Simulation summary

MgHfF₆ in Fm3̄m / PBE0 / theoretical band-gap energy: 10.48 eV
Ag₂Se in Fm3̄m / HSE06 / theoretical band-gap energy: 0.00 eV; vs measured: Ag2Se (P212121): band gap 0.07 eV (approximate)
MgIr2Se4 in Fd-3m / HSE06 / theoretical band-gap energy: 1.84 eV
GeSiC₂ in I4̄2d / HSEsol / theoretical band-gap energy: 2.28 eV
LiH₂PO₄ in Fdd2 / HSE06 / theoretical band-gap energy: 7.94 eV
NbI₂Br₂ in P1̄ / r²SCAN+D4 / theoretical band-gap energy: 0.94 eV
BaAc₂Bi₂S in P3̄m1 / HSE06 / theoretical band-gap energy: 0.00 eV
Li₂YScO₄ in P4₁22 / HSE06 / theoretical band-gap energy: 6.04 eV
Rb₃As₇ in Cc / HSE06 / theoretical band-gap energy: 2.28 eV
AuAlS2 in R-3m / DD-r²SCANH with spin-orbit coupling / theoretical band-gap energy: 2.66 eV
CsGaF₄ in I4₁/a / r2SCAN / theoretical band-gap energy: 6.84 eV
GeNBr in Pca2₁ / HSE06 / theoretical band-gap energy: 4.01 eV
CuFe₅S₈ in C2 / r2SCAN / theoretical band-gap energy: 0.14 eV
V2OF5 in P1 / r²SCAN+U / theoretical band-gap energy: 1.34 eV
RhSn₄ in R3̄m / r2SCAN / theoretical band-gap energy: 0.00 eV
K₂Ga₂Pb in I4/mmm / r2SCAN / theoretical band-gap energy: 0.00 eV